2D SnGeSe2 (SnS prototype), top Ge+Se, bottom Sn+Se, uniform P reversal with clamped lattice, s the all-atom path length; r²SCAN+rVV10 (remark: not checked against measurements); polar shift of the metal sublattice along the armchair (AC) direction at s = 0.18 Å 0.42 angstrom; polar shift of the metal sublattice along the armchair (AC) direction at s = 0.4 Å 0.27 angstrom; polar shift of the metal sublattice along the armchair (AC) direction at s = 0.64 Å 0.11 angstrom; polar shift of the metal sublattice along the armchair (AC) direction at s = 0.84 Å 0.14 angstrom; polar shift of the metal sublattice along the armchair (AC) direction at s = 1.02 Å 0.09 angstrom; polar shift of the metal sublattice along the armchair (AC) direction at s = 1.25 Å -0.09 angstrom